First-principles data

wurtzite aluminium arsenide in P6₃mc, #186, -2.4% uniaxial strain parallel to [11-20] by PET-MAD-S 1.6 (machine-learned potential) => E(ε) − E(0) 4.613 meV per atom, tension-positive uniaxial stress -2.742 GPa
Li₂Cd₂NP in R3m, #160, strained +3% in shear between [0001] and [11-20] by MACE-MPA-0 (machine-learned potential) => E(ε) − E(0) 1.369 meV per atom, shear stress 0.914 GPa
Ge3Si13 in Cm, +1.6% biaxial strain in the (001) plane, other dimensions held by PET-OMAD-S (machine-learned potential) => E(ε) − E(0) 6.197 meV per atom, mean in-plane normal stress in the tension-positive convention 2.954 GPa
perovskite BaZrS3 in Pnma, -1.5% biaxial strain in the (010) plane by PET-OMat-S (machine-learned potential) => E(ε) − E(0) 4.357 meV per atom, mean in-plane normal stress in the tension-positive convention -1.854 GPa
ordered Sn₀.₂Si₀.₈C in P3m1, #156, (0001) biaxial strain, ε = +1.5% by SevenNet-l3i5 (machine-learned potential) => E(ε) − E(0) 7.615 meV per atom, mean in-plane normal stress in the tension-positive convention 6.850 GPa
ordered MnGa₀.₅Al₀.₅Ge in P4mm, #99, (110) biaxial strain, ε = -2.4% by DFT-LDA (remark: doubtful: it includes the strain energy of another functional's geometry) => E(ε) − E(0) -3.204 meV per atom
ordered Cd₀.₄Zn₀.₆O in R3m, #160, (10-10) biaxial strain, ε = +1.5% by GGA-PBE => E(ε) − E(0) 2.892 meV per atom, mean in-plane normal stress in the tension-positive convention 2.255 GPa
ordered PbZr₀.₆Ti₀.₄O₃ in Cm, #8, +1% uniaxial strain parallel to [100] by GGA-PBEsol => E(ε) − E(0) 0.337 meV per atom, tension-positive uniaxial stress 0.759 GPa
ordered Mg₀.₅Zn₀.₅O in P-4m2, #115, (001) biaxial strain, ε = -0.75% by rigid-ion Morse (force field) => E(ε) − E(0) 0.301 meV per atom, mean in-plane normal stress in the tension-positive convention -0.553 GPa
ordered BaZr₀.₅Ti₀.₅O₃ in P4mm, #99, (001) biaxial strain, ε = -1% by GGA-PBE => E(ε) − E(0) 2.852 meV per atom, mean in-plane normal stress in the tension-positive convention -3.049 GPa
3R-MoSe2 in R3m, -3% biaxial strain in the (0001) plane, other dimensions held by DFT-LDA => E(ε) − E(0) 29.04 meV per atom, mean in-plane normal stress in the tension-positive convention -8.370 GPa
Mo6InS8 in R-3, -0.75% biaxial strain in the (0001) plane by r²SCAN => E(ε) − E(0) 0.653 meV per atom, mean in-plane normal stress in the tension-positive convention -0.743 GPa
Zn₃SSeTe in P3m1, #156, -1.5% biaxial strain in (0001), no Poisson relaxation by GGA-PBEsol => E(ε) − E(0) 5.357 meV per atom, mean in-plane normal stress in the tension-positive convention -2.345 GPa
Ga3AlN4 in P-43m, -1% biaxial strain in the (001) plane by r2SCAN+D3(BJ) => E(ε) − E(0) 2.153 meV per atom, mean in-plane normal stress in the tension-positive convention -2.963 GPa
InGaO₃ in R3c, #161, (10-10) biaxial strain, ε = +2% by GGA-PBEsol => E(ε) − E(0) 6.854 meV per atom, mean in-plane normal stress in the tension-positive convention 5.151 GPa
ordered Si₀.₅Ge₀.₅ in P2₁/m, #11, (001) biaxial strain, ε = +2.4% by CHGNet 0.3.0 (machine-learned potential) => E(ε) − E(0) 3.839 meV per atom, mean in-plane normal stress in the tension-positive convention 1.133 GPa
WMo3S8 in Imm2, +0.5% biaxial strain in the (010) plane by PET-OMat-S+D3(BJ) (machine-learned potential) => E(ε) − E(0) 0.783 meV per atom, mean in-plane normal stress in the tension-positive convention 1.367 GPa
high quartz (silicon(IV) oxide), +3% biaxial strain in (0001), no Poisson relaxation by GGA-PBEsol => E(ε) − E(0) 21.23 meV per atom, mean in-plane normal stress in the tension-positive convention 8.003 GPa
HfZrTi2N2 in P21, -3.6% biaxial strain in the (010) plane, other dimensions held by PET-OMat-S (machine-learned potential) => E(ε) − E(0) 51.23 meV per atom, mean in-plane normal stress in the tension-positive convention -16.07 GPa
Fe2CoNiB2 in Pma2, +1% biaxial strain in the (001) plane by PET-OMat-S (machine-learned potential) => E(ε) − E(0) 1.959 meV per atom, mean in-plane normal stress in the tension-positive convention 3.490 GPa
chromium sesquiselenide (Cr₂Se₃) in R-3, #148, +0.75% uniaxial strain parallel to [0001] by SevenNet-0 (machine-learned potential) => E(ε) − E(0) 0.202 meV per atom, tension-positive uniaxial stress 0.417 GPa
ordered Ge₁.₅Si₁.₅N₄ in Cc, #9, (001) biaxial strain, ε = +1.5% by MACE-MPA-0 (machine-learned potential) => E(ε) − E(0) 5.933 meV per atom, mean in-plane normal stress in the tension-positive convention 5.340 GPa
Fe₃RhCo₂ in Pmma, #51, +0.8% uniaxial strain parallel to [001] by MACE-MPA-0 (machine-learned potential) => E(ε) − E(0) 0.350 meV per atom, tension-positive uniaxial stress 1.115 GPa
W3MoS8, sheet, -1% uniaxial strain in its plane, at right angles to a shortest lattice vector by Stillinger-Weber (force field) => E(ε) − E(0) 1.037 meV per atom, uniaxial stress (tension positive) -1.177 N/m